Simulation summary

Within ωB97X-D3(BJ), the addition RuOF4(g) + HI(g) → Ru(OH)F4I(g) (remark: spin-contaminated) is found to have a Hirshfeld (stockholder) charge of ruthenium in the product of 0.83 e. Within ωB97X-D3(BJ), the oxidative addition step from Ru(dmbd)(CO)2 and HBr to RuH(dmbd)Br(CO)2 (gas phase) (dmbd: 2,3-dimethylbutadiene) (remark: the path may end in a higher isomer of the product) is found to have a Hirshfeld (stockholder) charge of ruthenium in the product of 0.27 e. Within ωB97X-D3(BJ), the oxidative addition reaction Ru(CO)3 + GeH4 → RuH(GeH3)(CO)3 in the gas phase is found to have a Hirshfeld (stockholder) charge of ruthenium in the product of 0.21 e.